Q: What does r2SCAN meta-GGA give for monoclinic Na₂Sr₂Ti₄VSi₂O₂₀P [Pc, monoclinic]?
A: The density is 3.27 g/cm³, the energy above competing phases is 52 meV/atom and the cohesive energy is 6.11 eV/atom.